formula	case	theory	remark	result
an adlayer of C6H6 on Mo/N-terminated β-Mo2N(001)	1.62 nm² cell	r²SCAN+rVV10//rev-vdW-DF2	not checked against measurements	ΔE$_{ads}$ per adsorbate (mean, 0.6 nm^-2, negative = exothermic) -2.88 eV; ΔE$_{ads}$ per adsorbate (mean, 1.2 nm^-2, negative = exothermic) -2.89 eV; ΔE$_{ads}$ per adsorbate (mean, 1.9 nm^-2, negative = exothermic) -2.90 eV; ΔE$_{ads}$ per adsorbate (mean, 2.5 nm^-2, negative = exothermic) -2.44 eV
AlCl adlayer on the Ir(111) surface	supercell area of 1.03 nm²	r²SCAN+rVV10//rev-vdW-DF2	not checked against measurements; at best metastable in rev-vdW-DF2	ΔE$_{ads}$ per adsorbate (mean, 12.6 nm^-2, negative = exothermic) -3.42 eV
an adlayer of CO on Rh(111)	1.01 nm² cell	optB88-vdW//rev-vdW-DF2	-	ΔE$_{ads}$ per adsorbate (mean, 1.0 nm^-2, negative = exothermic) -2.00 eV; ΔE$_{ads}$ per adsorbate (mean, 4.0 nm^-2, negative = exothermic) -1.97 eV; ΔE$_{ads}$ per adsorbate (mean, 6.0 nm^-2, negative = exothermic) -1.95 eV; ΔE$_{ads}$ per adsorbate (mean, 7.9 nm^-2, negative = exothermic) -1.93 eV; ΔE$_{ads}$ per adsorbate (mean, 9.9 nm^-2, negative = exothermic) -1.86 eV; ΔE$_{ads}$ per adsorbate (mean, 11.9 nm^-2, negative = exothermic) -1.81 eV
an adlayer of NO on Si-terminated C54-TiSi2(111)	1.36 nm² cell	RPBE//rev-vdW-DF2	not checked against measurements; the surface itself rearranges; at best metastable in rev-vdW-DF2; lies above a mixture of thinner and denser layers in rev-vdW-DF2	ΔE$_{ads}$ per adsorbate (mean, 7.3 nm^-2, negative = exothermic) -1.34 eV
PF$_{3}$* on Al/Co-terminated CoAl(110)	supercell area of 0.91 nm²	r²SCAN+rVV10//rev-vdW-DF2	not checked against measurements; at best metastable in rev-vdW-DF2; a forced packing, past saturation; the slab's lower magnetic state isn't used	ΔE$_{ads}$ per adsorbate (mean, 7.7 nm^-2, negative = exothermic) -0.88 eV
adlayer of chd on Al-terminated RuAl(100)	1.07 nm² cell, chd: 1,3-cyclohexadiene	RPBE//rev-vdW-DF2	not checked against measurements; a forced packing, past saturation	ΔE$_{ads}$ per adsorbate (mean, 3.7 nm^-2, negative = exothermic) 0.39 eV
AlCl adlayer on the Pt(111) surface	supercell area of 1.29 nm²	RPBE//rev-vdW-DF2	not checked against measurements	ΔE$_{ads}$ per adsorbate (mean, 0.8 nm^-2, negative = exothermic) -3.39 eV; ΔE$_{ads}$ per adsorbate (mean, 3.1 nm^-2, negative = exothermic) -3.34 eV; ΔE$_{ads}$ per adsorbate (mean, 4.7 nm^-2, negative = exothermic) -3.29 eV; ΔE$_{ads}$ per adsorbate (mean, 6.2 nm^-2, negative = exothermic) -3.18 eV; ΔE$_{ads}$ per adsorbate (mean, 7.8 nm^-2, negative = exothermic) -3.08 eV; ΔE$_{ads}$ per adsorbate (mean, 10.9 nm^-2, negative = exothermic) -2.48 eV
NO(ads) layer on NiSi(010) (Ni/Si-term., b < a < c)	supercell area of 1.16 nm²	r²SCAN+rVV10//rev-vdW-DF2	not checked against measurements; the surface itself rearranges; at best metastable in rev-vdW-DF2; a forced packing, past saturation	ΔE$_{ads}$ per adsorbate (mean, 14.7 nm^-2, negative = exothermic) -1.32 eV
CO* on Al/Ir-terminated IrAl(110)	supercell area of 1.02 nm²	rev-vdW-DF2	not checked against measurements	ΔE$_{ads}$ per adsorbate (mean, 1.0 nm^-2, negative = exothermic) -2.19 eV; ΔE$_{ads}$ per adsorbate (mean, 3.9 nm^-2, negative = exothermic) -2.11 eV; ΔE$_{ads}$ per adsorbate (mean, 5.9 nm^-2, negative = exothermic) -2.03 eV; ΔE$_{ads}$ per adsorbate (mean, 7.8 nm^-2, negative = exothermic) -1.87 eV; ΔE$_{ads}$ per adsorbate (mean, 9.8 nm^-2, negative = exothermic) -1.56 eV; ΔE$_{ads}$ per adsorbate (mean, 11.7 nm^-2, negative = exothermic) -1.35 eV
adlayer of dmbd on Ru/Si-terminated CsCl-type RuSi(110)	0.97 nm² cell, dmbd: 2,3-dimethylbutadiene	rev-vdW-DF2	not checked against measurements	ΔE$_{ads}$ per adsorbate (mean, 1.0 nm^-2, negative = exothermic) -1.52 eV; ΔE$_{ads}$ per adsorbate (mean, 2.1 nm^-2, negative = exothermic) -1.10 eV; ΔE$_{ads}$ per adsorbate (mean, 3.1 nm^-2, negative = exothermic) -0.73 eV
NO adlayer on the Si-terminated TiSi(210) surface (b < c < a)	supercell area of 0.97 nm²	RPBE//rev-vdW-DF2	not checked against measurements; the surface itself rearranges; at best metastable in rev-vdW-DF2; lies above a mixture of thinner and denser layers in rev-vdW-DF2	ΔE$_{ads}$ per adsorbate (mean, 8.2 nm^-2, negative = exothermic) -1.52 eV; ΔE$_{ads}$ per adsorbate (mean, 10.3 nm^-2, negative = exothermic) -1.31 eV
CH$_{3}$ adlayer on the Ru(0001) surface	supercell area of 1.02 nm²	RPBE//rev-vdW-DF2	-	ΔE$_{ads}$ per adsorbate (mean, 1.0 nm^-2, negative = exothermic) -1.78 eV; ΔE$_{ads}$ per adsorbate (mean, 2.9 nm^-2, negative = exothermic) -1.73 eV; ΔE$_{ads}$ per adsorbate (mean, 3.9 nm^-2, negative = exothermic) -1.71 eV; ΔE$_{ads}$ per adsorbate (mean, 5.9 nm^-2, negative = exothermic) -1.60 eV; ΔE$_{ads}$ per adsorbate (mean, 6.9 nm^-2, negative = exothermic) -1.58 eV; ΔE$_{ads}$ per adsorbate (mean, 7.9 nm^-2, negative = exothermic) -1.54 eV
CH$_{3}$ adlayer on the Mo(321) surface	supercell area of 1.11 nm²	RPBE//rev-vdW-DF2	-	ΔE$_{ads}$ per adsorbate (mean, 0.9 nm^-2, negative = exothermic) -2.34 eV; ΔE$_{ads}$ per adsorbate (mean, 3.6 nm^-2, negative = exothermic) -2.19 eV; ΔE$_{ads}$ per adsorbate (mean, 5.4 nm^-2, negative = exothermic) -2.04 eV; ΔE$_{ads}$ per adsorbate (mean, 7.2 nm^-2, negative = exothermic) -1.96 eV; ΔE$_{ads}$ per adsorbate (mean, 9.0 nm^-2, negative = exothermic) -1.76 eV; ΔE$_{ads}$ per adsorbate (mean, 9.9 nm^-2, negative = exothermic) -1.60 eV
layer of adsorbed CH$_{3}$ on silicon-terminated Mo$_{5}$Si$_{3}$ (110)	supercell area of 1.01 nm²	optB88-vdW//rev-vdW-DF2	not checked against measurements; a forced packing, past saturation	ΔE$_{ads}$ per adsorbate (mean, 11.9 nm^-2, negative = exothermic) -1.56 eV
layer of adsorbed NH$_{3}$ on aluminum-terminated Al$_{3}$Ta (110)	supercell area of 1.4 nm²	rev-vdW-DF2	not checked against measurements	ΔE$_{ads}$ per adsorbate (mean, 0.7 nm^-2, negative = exothermic) -0.86 eV; ΔE$_{ads}$ per adsorbate (mean, 2.9 nm^-2, negative = exothermic) -0.72 eV; ΔE$_{ads}$ per adsorbate (mean, 4.3 nm^-2, negative = exothermic) -0.65 eV; ΔE$_{ads}$ per adsorbate (mean, 5.7 nm^-2, negative = exothermic) -0.55 eV
an adlayer of PF3 on Al/Ni-terminated NiAl(110)	0.94 nm² cell	RPBE//rev-vdW-DF2	not checked against measurements; the surface itself rearranges; a forced packing, past saturation	ΔE$_{ads}$ per adsorbate (mean, 6.4 nm^-2, negative = exothermic) 0.43 eV
an adlayer of PF3 on Co(0001)	0.85 nm² cell	RPBE//rev-vdW-DF2	not checked against measurements; at best metastable in rev-vdW-DF2; a forced packing, past saturation	ΔE$_{ads}$ per adsorbate (mean, 7.1 nm^-2, negative = exothermic) 0.78 eV
NH$_{3}$ adlayer on the W(110) surface	supercell area of 1.14 nm²	RPBE//rev-vdW-DF2	-	ΔE$_{ads}$ per adsorbate (mean, 0.9 nm^-2, negative = exothermic) -0.76 eV; ΔE$_{ads}$ per adsorbate (mean, 3.5 nm^-2, negative = exothermic) -0.59 eV; ΔE$_{ads}$ per adsorbate (mean, 5.3 nm^-2, negative = exothermic) -0.39 eV; ΔE$_{ads}$ per adsorbate (mean, 7.0 nm^-2, negative = exothermic) -0.23 eV
an adlayer of CO on Al-terminated Al3Ti(110)	1.4 nm² cell	rev-vdW-DF2	not checked against measurements; the surface itself rearranges; at best metastable in rev-vdW-DF2; a forced packing, past saturation	ΔE$_{ads}$ per adsorbate (mean, 15.0 nm^-2, negative = exothermic) -0.64 eV
an adlayer of CO on Al/Rh-terminated RhAl(110)	1.01 nm² cell	optB88-vdW//rev-vdW-DF2	not checked against measurements	ΔE$_{ads}$ per adsorbate (mean, 1.0 nm^-2, negative = exothermic) -1.81 eV; ΔE$_{ads}$ per adsorbate (mean, 4.0 nm^-2, negative = exothermic) -1.79 eV; ΔE$_{ads}$ per adsorbate (mean, 5.9 nm^-2, negative = exothermic) -1.66 eV; ΔE$_{ads}$ per adsorbate (mean, 7.9 nm^-2, negative = exothermic) -1.50 eV; ΔE$_{ads}$ per adsorbate (mean, 9.9 nm^-2, negative = exothermic) -1.28 eV; ΔE$_{ads}$ per adsorbate (mean, 11.9 nm^-2, negative = exothermic) -1.13 eV
PF$_{3}$ adlayer on the Ni(111) surface	supercell area of 0.85 nm²	RPBE//rev-vdW-DF2	not checked against measurements; at best metastable in rev-vdW-DF2; a forced packing, past saturation	ΔE$_{ads}$ per adsorbate (mean, 7.1 nm^-2, negative = exothermic) 0.95 eV
an adlayer of C2H4 on Si-terminated MnP-type RhSi(011) (axes b < a < c)	1.58 nm² cell	RPBE//rev-vdW-DF2	not checked against measurements; the surface itself rearranges; at best metastable in rev-vdW-DF2; a forced packing, past saturation	ΔE$_{ads}$ per adsorbate (mean, 6.9 nm^-2, negative = exothermic) 0.68 eV
C$_{6}$H$_{6}$(ads) on tetragonal WSi$_{2}$(112), Si termination	supercell area of 1.24 nm²	RPBE//rev-vdW-DF2	not checked against measurements	ΔE$_{ads}$ per adsorbate (mean, 0.8 nm^-2, negative = exothermic) 0.12 eV; ΔE$_{ads}$ per adsorbate (mean, 1.6 nm^-2, negative = exothermic) 0.28 eV
adlayer of CO on Si-terminated IrSi(011) (axes b < a < c)	supercell area of 1.57 nm²	optB88-vdW//rev-vdW-DF2	not checked against measurements	ΔE$_{ads}$ per adsorbate (mean, 0.6 nm^-2, negative = exothermic) -1.44 eV; ΔE$_{ads}$ per adsorbate (mean, 2.5 nm^-2, negative = exothermic) -1.39 eV; ΔE$_{ads}$ per adsorbate (mean, 5.1 nm^-2, negative = exothermic) -1.40 eV; ΔE$_{ads}$ per adsorbate (mean, 10.2 nm^-2, negative = exothermic) -1.07 eV; ΔE$_{ads}$ per adsorbate (mean, 12.7 nm^-2, negative = exothermic) -0.80 eV
an adlayer of N(CH3)3 on Al-terminated γ-TiAl(110)	1.37 nm² cell	rev-vdW-DF2	not checked against measurements	ΔE$_{ads}$ per adsorbate (mean, 0.7 nm^-2, negative = exothermic) -1.06 eV; ΔE$_{ads}$ per adsorbate (mean, 1.5 nm^-2, negative = exothermic) -1.01 eV; ΔE$_{ads}$ per adsorbate (mean, 2.2 nm^-2, negative = exothermic) -0.91 eV; ΔE$_{ads}$ per adsorbate (mean, 2.9 nm^-2, negative = exothermic) -0.79 eV
layer of adsorbed NO on silicon-terminated Mo$_{3}$Si (110)	supercell area of 1.35 nm²	RPBE//rev-vdW-DF2	not checked against measurements	ΔE$_{ads}$ per adsorbate (mean, 0.7 nm^-2, negative = exothermic) -1.86 eV; ΔE$_{ads}$ per adsorbate (mean, 3.0 nm^-2, negative = exothermic) -1.83 eV; ΔE$_{ads}$ per adsorbate (mean, 5.9 nm^-2, negative = exothermic) -1.78 eV; ΔE$_{ads}$ per adsorbate (mean, 8.9 nm^-2, negative = exothermic) -1.50 eV
atomic Zn adlayer on Cu(111)	supercell area of 0.9 nm²	r²SCAN+rVV10//rev-vdW-DF2	not checked against measurements; lies above a mixture of thinner and denser layers in rev-vdW-DF2	ΔE$_{ads}$ per adsorbate (mean, 4.4 nm^-2, negative = exothermic) -1.74 eV; ΔE$_{ads}$ per adsorbate (mean, 6.7 nm^-2, negative = exothermic) -1.77 eV; ΔE$_{ads}$ per adsorbate (mean, 8.9 nm^-2, negative = exothermic) -1.83 eV; ΔE$_{ads}$ per adsorbate (mean, 11.1 nm^-2, negative = exothermic) -1.85 eV; ΔE$_{ads}$ per adsorbate (mean, 13.3 nm^-2, negative = exothermic) -1.93 eV; ΔE$_{ads}$ per adsorbate (mean, 15.5 nm^-2, negative = exothermic) -1.99 eV